Calculated properties

Task: estimate the result of a mean-field microkinetic model on rev-vdW-DF2 (worse than guessing on published processes) for thermal ALD of ruthenium films on the Ru(10-11) substrate by sequential exposures to [Ru(acac)3] and Al(CH3)3 (doses: 10 Pa for 2 s then 100 Pa for 10 s, with 5 s purges, acac: acetylacetonate) (remark: this model missed its lab check; the precursor already loosens a ligand as it lands; the model has no sink for the precursor's carbon, so any that stays limits growth; no growth of Ru, with solid C favoured; that may be false, as this functional puts deposition too far uphill).
Answer: net areal density of Ru atoms added per cycle at 200 °C 0.00 atoms/nm², net areal density of Ru atoms added per cycle at 300 °C 0.00 atoms/nm² and net areal density of Ru atoms added per cycle at 400 °C 0.00 atoms/nm²